First-principles data

Al (Fm-3m), cleavage through a sheet of Rh on Al sites in the (111) plane, 3.63 Rh per nm² or 1 per 4 primitive cells of the plane, neutral cell, cut between atomic planes 2.30 Å apart by RPBE on rescaled r²SCAN geometries (remark: not checked against measurements) -> relaxed W_sep (total for the two surfaces) 1.572 J/m2
SiO2 (P3121), cleavage on the (0001) plane, α-quartz structure, cut between atomic planes 0.54 Å apart, with O outermost on both sides, reconstructed in a cell of 4.91 × 8.51 Å by r²SCAN (remark: not checked against measurements; may depend on the slab's thickness; the slab may have begun to change phase, so it may depend on the thickness) -> Griffith work of fracture after relaxation (both fracture surfaces together, lowest-energy structure identified by r2SCAN) 1.162 J/m2
RhAl (rhodium aluminide) (Pm-3m), cleavage along the (100) plane, cut between atomic planes 1.49 Å apart, with Al outermost on one side and Rh on the other by RPBE on rescaled r²SCAN geometries (remark: not checked against measurements; may be of another magnetic state) -> relaxed cleavage energy (sum over both faces, 1×1 cell) 5.10 J/m2, unrelaxed work of separation (both surfaces combined) 5.45 J/m2, maximum traction under rigid separation (estimated at the r2SCAN peak-traction opening) 29.1 GPa
Cu (copper) (Fm-3m), cleavage along a (111) plane doped with S at Cu sites, 4.52 S per nm² or 1 per 4 primitive cells of the plane, neutral cell, cut between atomic planes 2.06 Å apart by r²SCAN+rVV10 on r²SCAN geometries (remark: not checked against measurements) -> relaxed W_sep (total for the two surfaces) 2.63 J/m2
NaCl (common salt) (Fm-3m), cleavage along the (210) plane, cut between atomic planes 1.25 Å apart, with Na and Cl outermost on both sides by PBEsol on rescaled r²SCAN geometries (remark: not checked against measurements) -> relaxed cleavage energy (sum over both faces, 1×1 cell) 0.560 J/m2, unrelaxed work of separation (both surfaces combined) 0.624 J/m2, maximum traction under rigid separation (estimated at the r2SCAN peak-traction opening) 3.68 GPa
TaN (tantalum(III) nitride) (Fm-3m), cleavage along the (100) plane, cut between atomic planes 2.20 Å apart, with Ta and N outermost on both sides, reconstructed in a cell of 4.40 × 4.40 Å by PBEsol on rescaled r²SCAN geometries (remark: not checked against measurements; may be of another magnetic state; in r2SCAN the structure is unstable, or nearly so, even before it's strained; may depend on the slab's thickness) -> Griffith work of fracture after relaxation (both fracture surfaces together, lowest-energy structure identified by r2SCAN) 2.38 J/m2
Si (elemental silicon) (Fd-3m), cleavage along the (110) plane, cut between atomic planes 1.92 Å apart by r²SCAN (remark: not checked against measurements) -> relaxed cleavage energy (sum over both faces, 1×1 cell) 3.47 J/m2, unrelaxed work of separation (both surfaces combined) 3.90 J/m2, maximum traction under rigid separation 25.6 GPa, opening displacement at peak traction 0.72 Å, rigid decohesion energy per bond crossing the cleavage plane 2.55 eV
NbAl3 (I4/mmm), cleavage on the (110) plane, D022 structure, cut between atomic planes 1.35 Å apart, with Al outermost on one side and Nb and Al on the other by RPBE on rescaled r²SCAN geometries (remark: not checked against measurements; may be of another magnetic state) -> relaxed cleavage energy (sum over both faces, 1×1 cell) 3.32 J/m2, unrelaxed work of separation (both surfaces combined) 3.91 J/m2, maximum traction under rigid separation (estimated at the r2SCAN peak-traction opening) 27.9 GPa
Rh (Fm-3m), cleavage through a sheet of Li on Rh sites in the (111) plane, 4.0 Li per nm² or 1 per 4 primitive cells of the plane, neutral cell, cut between atomic planes 2.19 Å apart by r²SCAN (remark: not checked against measurements) -> relaxed W_sep (total for the two surfaces) 4.31 J/m2
C (Fd-3m), cleavage on the (100) plane, cut between atomic planes 0.89 Å apart by r²SCAN (remark: not checked against measurements) -> relaxed cleavage energy (sum over both faces, 1×1 cell) 17.81 J/m2, unrelaxed work of separation (both surfaces combined) 18.55 J/m2, maximum traction under rigid separation 222.7 GPa, opening displacement at peak traction 0.6 Å, rigid decohesion energy per bond crossing the cleavage plane 3.66 eV
Co (P63/mmc), cleavage through a sheet of Ag on Co sites in the (0001) plane, 4.78 Ag per nm² or 1 per 4 primitive cells of the plane, neutral cell, cut between atomic planes 1.98 Å apart by RPBE on rescaled PBEsol geometries (remark: not checked against measurements) -> relaxed W_sep (total for the two surfaces) 2.82 J/m2
In (indium metal) (I4/mmm), cleavage along the (001) plane, body-centred tetragonal structure, cut between atomic planes 2.52 Å apart by r²SCAN (remark: not checked against measurements; in r2SCAN the structure is unstable, or nearly so, even before it's strained) -> relaxed cleavage energy (sum over both faces, 1×1 cell) 0.715 J/m2, unrelaxed work of separation (both surfaces combined) 0.714 J/m2, maximum traction under rigid separation 3.69 GPa, opening displacement at peak traction 0.6 Å, rigid decohesion energy per bond crossing the cleavage plane 0.12 eV
Au (gold) (Fm-3m), cleavage along a (111) plane doped with Sn at Au sites, 3.39 Sn per nm² or 1 per 4 primitive cells of the plane, neutral cell, cut between atomic planes 2.38 Å apart by PBEsol on rescaled r²SCAN geometries (remark: not checked against measurements) -> relaxed W_sep (total for the two surfaces) 1.587 J/m2
L12 Al3Sc(111) / about 10 Å of melt-quenched TiN / L12 Al3Sc(111) junction, the lowest in energy of 3 small samples, listed from the bottom up, close-packed rows parallel, the two leads twinned by r²SCAN (remark: this method missed its lab check; a learned potential made the glass; the film has reacted with the leads; the parted faces rebuild; it has moments that may be an artifact) -> relaxed W_sep at the weakest rigid cut 2.27 J/m2
ZnS (zinc monosulfide) (F-43m), cleavage along the (111) plane, cut between atomic planes 2.34 Å apart, with Zn outermost on one side and S on the other by PBEsol on rescaled r²SCAN geometries (remark: not checked against measurements; may be of another magnetic state; may depend on the slab's thickness) -> relaxed cleavage energy (sum over both faces, 1×1 cell) 2.96 J/m2, unrelaxed work of separation (both surfaces combined) 3.05 J/m2
WSi₂ (tungsten silicide) (I4/mmm), cleavage along the (112) plane, C11b structure, cut between atomic planes 0.67 Å apart, with Si outermost on both sides by PBEsol on rescaled r²SCAN geometries (remark: not checked against measurements) -> relaxed cleavage energy (sum over both faces, 1×1 cell) 5.53 J/m2, unrelaxed work of separation (both surfaces combined) 6.24 J/m2, maximum traction under rigid separation (estimated at the r2SCAN peak-traction opening) 46.3 GPa
ZrC (zirconium(IV) carbide) (Fm-3m), cleavage along the (211) plane, a cut that shares one atomic plane's atoms between the two sides, with C outermost on one side and Zr on the other by RPBE on rescaled r²SCAN geometries (remark: not checked against measurements; may depend on the slab's thickness; a molecule has left the face, so the crystal has begun to decompose) -> relaxed cleavage energy (sum over both faces, 1×1 cell) 4.81 J/m2
NiSi (nickel monosilicide) (Pnma), cleavage along the (001) plane, MnP-type structure, axes b < a < c, cut between atomic planes 0.93 Å apart, with Si outermost on both sides, reconstructed in a cell of 5.11 × 6.69 Å by RPBE on rescaled r²SCAN geometries (remark: not checked against measurements) -> Griffith work of fracture after relaxation (both fracture surfaces together, lowest-energy structure identified by r2SCAN) 3.13 J/m2
SiC (F-43m), cleavage on the (111) plane, cut between atomic planes 1.89 Å apart, with Si outermost on one side and C on the other by PBEsol on rescaled r²SCAN geometries (remark: not checked against measurements; may depend on the slab's thickness) -> relaxed cleavage energy (sum over both faces, 1×1 cell) 7.34 J/m2, unrelaxed work of separation (both surfaces combined) 7.86 J/m2
NbC (Fm-3m), cleavage on the (100) plane, cut between atomic planes 2.24 Å apart, with Nb and C outermost on both sides by r²SCAN (remark: not checked against measurements) -> relaxed cleavage energy (sum over both faces, 1×1 cell) 3.05 J/m2, unrelaxed work of separation (both surfaces combined) 3.86 J/m2, maximum traction under rigid separation 32.2 GPa, opening displacement at peak traction 0.4 Å, rigid decohesion energy per bond crossing the cleavage plane 1.21 eV
Ru (P63/mmc), cleavage through a sheet of Sc on Ru sites in the (0001) plane, 3.95 Sc per nm² or 1 per 4 primitive cells of the plane, neutral cell, cut between atomic planes 2.13 Å apart by RPBE on rescaled r²SCAN geometries (remark: not checked against measurements) -> relaxed W_sep (total for the two surfaces) 4.18 J/m2
the C54 TiSi2(001) / about 5 Å of melt-quenched TiN / C54 TiSi2(001) junction, the lowest in energy of 3 small samples, listed from the bottom up, close-packed rows parallel, with a the shortest axis and c the longest by GGA-PBEsol (remark: the same calculation in r2SCAN missed its lab check; a learned potential made the glass; the film has reacted with the leads; the parted faces rebuild) -> relaxed W_sep at the weakest rigid cut 3.50 J/m2
HfO₂ (hafnium(IV) oxide) (P2₁/c), cleavage along the (100) plane, baddeleyite structure, axes a < b < c, β = 100°, cut between atomic planes 0.72 Å apart, with O outermost on both sides by HSE06 on r²SCAN geometries (remark: not checked against measurements) -> relaxed cleavage energy (sum over both faces, 1×1 cell) 3.63 J/m2
Mo (molybdenum) (Im-3m), cleavage along the (100) plane, cut between atomic planes 1.58 Å apart by RPBE on rescaled r²SCAN geometries (remark: not checked against measurements; may be of another magnetic state) -> relaxed cleavage energy (sum over both faces, 1×1 cell) 6.07 J/m2, unrelaxed work of separation (both surfaces combined) 6.63 J/m2, maximum traction under rigid separation (estimated at the r2SCAN peak-traction opening) 37.8 GPa